Formula & Case & Method & Remark & Transition level above valence band of amorphous InGaZn4O7 (+1/0) [eV] \\
\hline
oxygen vacancy with incorporated nitrogen near the interface between amorphous HfO$_{2}$ and the amorphous InGaZn$_{4}$O$_{7}$ beneath it & within non-crystalline HfO$_{2}$, 1.0 Å from interface no. 1 & TASK & one site in one model; a metastable level in HSE06; includes a wider rearrangement of the stack; the same calculation in HSE06 missed its lab check & 1.01 \\